First-principles data

HSE06 run on InB3NP3 (Pm, monoclinic), at the lattice parameters of GaB3NP3 finished: theoretical E_gap = 0.00 eV
optB86b-vdW run on Ca2TaCo4Si3 (P-4m2, tetragonal) (remark: doubtful: it includes the strain energy of another functional's geometry) finished: enthalpy of formation = -0.49 eV atom⁻¹
PBEsol run on Zn4HgSeTe4 (I4mm, tetragonal) finished: average volume per atom = 24.4 Å^3/atom
PBEsol run on Ag2SbAsSe4 (Imma) finished: average volume per atom = 21.7 Å^3/atom
PBEsol run on Hf4ZrMn5 (P4/mmm, tetragonal) (remark: doubtful: the cell isn't fully relaxed) finished: enthalpy of formation = -0.14 eV atom⁻¹
TASK run on lead(II) carbonate (PbCO3) (Pmmn, orthorhombic), at a pressure of 4 GPa (remark: doubtful) finished: harmonic average of the effective mass of holes over crystal directions = 2.622 mₑ
PBEsol+SOC run on CaLa2O4 (Fd-3m, cubic) finished: theoretical smallest valence-to-conduction band gap at the same k-point = 3.833 eV
r²SCAN+D3(BJ) run on carbon disulphide (CS2) (Cmce, orthorhombic) (remark: doubtful) finished: harmonic average of the effective mass of holes over crystal directions = 1.270 mₑ